When monoclinic Mg4NCl5 (C2/c) is calculated with r²SCAN+U, the calculated density is 2.57 g/cm³.

When h-HfRuP is calculated with DFT-r2SCAN, the ΔHf is -1.14 eV atom⁻¹.

We ran DFT-r2SCAN on trigonal MnCo3Si2 (P-3m1) and found that its average volume per atom is 10.8 Å³ per atom.

When tetragonal AlPO4 (aluminum phosphate) (I-4) is calculated with DFT-HSE06, the calculated band gap Eg is 7.66 eV. In the lab, AlPO4 (phase not stated) shows an optical gap of 8.1 eV.